Simulation summary

formula  symmetry  case  method  energy relative to the unstrained structure [meV/atom]  mean in-plane normal stress in the tension-positive convention [GPa]
CdZnSeTe  R3m  +0.8% biaxial strain in the (0001) plane  Stillinger-Weber (force field)  1.063  0.765